Computed values

LiCuIn4AsPS4 [No. 31] | DFT-HSE06 | calculated band gap 1.2 eV
Ta4Nb4Mo(100) slab [No. 139], 9.8 Å thick film | DFT-PBEsol | calculated band gap 0.0 eV
CsAuS2 [No. 127] | DFT-HSE06 | calculated band gap 2.1 eV
Sr2IrAuIn4 [Amm2], (010) surface, 11.2 Å film | DFT (LDA) | calculated band gap 0.0 eV
Sm2S3 [No. 62] | DFT-PBEsol | calculated band gap 0.0 eV [experiment: band gap = 1.71 eV (orthorhombic)]
TaIrCu3Ni [No. 160] | DFT-HSE06 | calculated band gap 0.0 eV
SrCaNb2O6 [No. 121] | r2SCAN+rVV10 | calculated band gap 0.0 eV
Au8Ge [No. 139] | HSE03 | calculated band gap 0.0 eV